Within DFT-PBEsol, ZnSe is found to have a calculated minimum direct energy gap of 1.233 eV. In the lab, it shows a band gap of 2.67 eV (zincblende). Within MACE-MPA-0 (machine-learned potential), TiTaB2 (P4/mmm, No. 123) is found to have an elastic tensor component C44 of 103.6 GPa, a ν_VRH of 0.245, a polycrystalline longitudinal sound velocity of 7.003 km s⁻¹, a transverse elastic wave velocity in the polycrystal of 4.069 km s⁻¹ and an elastic Debye temperature θ_D of 589.7 K.